Calculated properties

Calculations on NBrCl in P1̄, #2 with MS-PBEl (remark: doubtful) yield a hole mass (harmonic mean over directions) of 2.086 m_e.
Calculations on YSc₃O in Pm3̄m, #221 (at 0.5 GPa) with GGA-PBEsol yield a calculated band gap of 0.00 eV.
Calculations on Mg3GeSe4 in I-42m with r²SCAN (remark: without LO-TO splitting) yield a highest zone-center phonon of 286 cm-1.
With rev-vdW-DF2, we obtain for CuPd₂Ti in I4/mmm, #139 a volume of 14.1 Å³/atom.
Calculations on ordered ScP₀.₅As₀.₅ in R3̄m, #166 with r²SCAN-L yield a volume of 19.5 Å³/atom.
With r²SCAN, we obtain for HgZnCd₂Be₂S₆ in Cm, #8 (remark: without LO-TO splitting) a highest zone-center phonon of 605 cm-1.
Calculations on Zr3BC3 in P4/mmm with GGA-PBEsol yield a density of 6.293 g/cm³, a mean distance to the nearest neighbour of 1.934 Å, a lattice constant a of 3.310 Å, a lattice constant c of 7.719 Å and a mean distance from the Zr site to its first shell of neighbours of 2.328 Å.
With LDA, we obtain for Mg3MnFe2Pt6 in Cmmm (remark: not the ground state) a magnetic moment of 0.91 μB/atom.
With rVV10, we obtain for iron monotelluride in Fm3̄m, #225 (remark: not the ground state; without LO-TO splitting) a highest zone-center phonon of 113 cm-1.
In the lab, unstrained TiSi2 (face-centred orthorhombic, Fddd) shows a band gap of 0 eV (a metal, no gap). Calculations on C54 titanium disilicide (+1.6% biaxial strain in the (100) plane) with mBEEF yield a calculated band gap of 0.00 eV.
With r²SCAN, we obtain for ZrNiCu4 in F-43m (on the lattice of ZrAuCu4) a density of states within about 0.2 eV of the Fermi level of 0.446 states/eV per atom.
Calculations on Mn₂CaNAs in Cmcm, #63 with mBEEF (remark: not the ground state) yield a density of states within about 0.4 eV of the Fermi level of 0.599 states/eV per atom, a spin polarisation near the Fermi level of 8.71 % and a largest spin moment on one atom of 1.999 μB.
With SCAN+rVV10, we obtain for RuCoMo₄Nb₆ in I4/mmm, #139 (remark: doubtful: it includes the strain energy of another functional's geometry) an energy of mixing from Nb3Mo2Co and Nb3Mo2Ru in the P4/mmm structure of -29.74 meV/atom.
With PET-OMAD-S (machine-learned potential), we obtain for ordered Sr₀.₇₅Ca₀.₂₅Se in Pm3̄m, #221 a volume of 28.7 Å³/atom.
With DD-r²SCANH, we obtain for ordered AlP₀.₅As₀.₅ in P3m1, #156 (-1.5% uniaxial strain along [0001]) a calculated smallest direct gap of 2.921 eV.
Calculations on SnPb₂Mg₂S₅ in R3m, #160 (+1.2% uniaxial strain along [0001]) with r²SCAN yield a volume of 22.7 Å³/atom.
Calculations on WTa₂Ti in Immm, #71 with HSE yield a density of states within about 0.4 eV of the Fermi level of 0.867 states/eV per atom.
Calculations on P₄O₂S₂TeSe in Cm, #8 with rVV10 yield a calculated band gap of 0.70 eV.
With vdW-DF-cx, we obtain for ZnSr₂Ge₃ in Cm, #8 (remark: doubtful: it includes the strain energy of another functional's geometry) a formation energy of -0.52 eV/atom.
Calculations on CrVB₂ in Amm2, #38 (at 5 GPa) with r²SCAN+rVV10 yield a volume of 8.4 Å³/atom.
Calculations on Ni₂YSi₂ in I4/mmm, #139 (-2% biaxial strain in the (110) plane) with GGA-PBEsol (remark: without LO-TO splitting) yield a highest zone-center phonon of 427 cm-1.
With SCAN, we obtain for Al₆RuIrTi in P4mm, #99 a calculated band gap of 0.00 eV.
Calculations on HfGeTe in P4/nmm, #129 with GGA-PBEsol (remark: without LO-TO splitting) yield a highest zone-center phonon of 210 cm-1.
With DD-RSH-CAM+SOC, we obtain for IrSbP in P2₁/c, #14 (+1.5% biaxial strain in the (001) plane) a calculated band gap of 1.06 eV.
With PET-OMAD-S (machine-learned potential), we obtain for WAlO4 in Cmmm (+2% biaxial strain in the (001) plane) a lowest optical phonon at the zone centre (negative if imaginary) of 155.7 cm⁻¹.
With r²SCAN, we obtain for YRu2GeSi in I4mm a volume of 17.1 Å³/atom.
With SevenNet-l3i5 (machine-learned potential), we obtain for SnCr₃Ge₂ in P6/mmm, #191 a formation energy of 0.05 eV/atom.
Calculations on RuSrBa₂O₆ in I4/m, #87 (-1% biaxial strain in the (001) plane) with PET-OMat-S (machine-learned potential) (remark: not the ground state) yield a lowest optical phonon at the zone centre (negative if imaginary) of 52.59 cm⁻¹.
With r²SCAN, we obtain for ordered Sn₀.₆Ge₀.₄ in Imm2, #44 (at 0.5 GPa) a longest distance from Sn to its first shell of neighbours of 2.790 Å and a change in volume of -0.951 %.
With HSE, we obtain for ordered Sn₀.₂₅Si₀.₇₅ in Imm2, #44 (+0.8% uniaxial strain along [001]) a lattice constant a of 4.018 Å, a lattice constant b of 13.24 Å, a lattice constant c of 7.040 Å, a density of 3.599 g/cm³, a mean distance to the nearest neighbour of 2.420 Å and a shortest distance from Si to its first shell of neighbours of 2.373 Å.
With HSE, we obtain for matlockite-type BaFCl in P4/nmm, #129 (+1.2% shear strain between [001] and [110]) a calculated smallest direct gap of 6.822 eV, an energy relative to the unstrained cell of 0.208 meV/atom and a shear stress of 0.235 GPa.
With HISS, we obtain for molybdenum diphosphide in C2/m, #12 (-3% biaxial strain in the (001) plane) a volume of 13.5 Å³/atom.